First-principles data

| formula | symmetry | case | functional | remark | result |
|---|---|---|---|---|---|
| wurtzite-derived beryllium silicon nitride | - | C_i defect | DFT-r2SCAN | - | ΔV on adding one C atom 11.9 Å³; total magnetic moment of the cell with one extra C atom relative to the pristine cell 0.00 Bohr magnetons |
| GeSiS4 | I-4 | interstitial C | DFT-r2SCAN | with one S atom pushed out of its site | ΔV on adding one C atom 10.3 Å³ |
| Zn3N2 | Ia-3 | interstitial C | DFT-r2SCAN | - | ΔV on adding one C atom 18.2 Å³; total magnetic moment of the cell with one extra C atom relative to the pristine cell 0.81 Bohr magnetons |
| monoclinic Ir1 O4 Sc1 | P21/c | C_i defect | DFT-r2SCAN | - | ΔV on adding one C atom 10.8 Å³; total magnetic moment of the cell with one extra C atom relative to the pristine cell 2 Bohr magnetons |
| β-trisilicon tetranitride | - | C_i defect | DFT-r2SCAN | - | ΔV on adding one C atom 13.9 Å³; total magnetic moment of the cell with one extra C atom relative to the pristine cell 0.00 Bohr magnetons |
| Co3S4 | Fd-3m | interstitial C | DFT-r2SCAN | - | ΔV on adding one C atom 0.3 Å³; total magnetic moment of the cell with one extra C atom relative to the pristine cell 0.25 Bohr magnetons |
| skutterudite cobalt triphosphide | - | C_i defect | DFT-r2SCAN | - | ΔV on adding one C atom 7.1 Å³; total magnetic moment of the cell with one extra C atom relative to the pristine cell 0.00 Bohr magnetons |
| monoclinic gadolinium disilicate (Gd2Si2O7) | P21/c | C_i defect | DFT-r2SCAN | with one O atom pushed out of its site | ΔV on adding one C atom 10.9 Å³ |